First-principles data

Q: What does ωB97M-V with measured sublimation enthalpies give for the reaction Ru(hfac)2(CO)2(g) + 4 N2H4(g) → Ru(s) + 6 HCN(g) + 6 CO(g) + N2(g) + 12 HF(g) (hfac: hexafluoroacetylacetonate) (remark: this method missed its lab check)?
A: The heat of reaction at 298 K (ΔH) is 1.70 eV.